Simulation summary

crystal  method  remark  distance to the closest Au atom at the energetically most favorable site [angstrom]  adatom z coordinate at its ground-state site, with the clean surface's topmost atom at z = 0 [angstrom]  net atomic charge from Bader analysis at the most stable site [e]  absolute Hirshfeld spin moment of the adatom at its most stable site [μ_B]  E_hcp − E_fcc [eV]
a single Ir adatom on Au(111) under 1.5% of biaxial compression  r2SCAN+rVV10  functionals disagree on its spin  2.56  1.82  0.02  1.35  0.085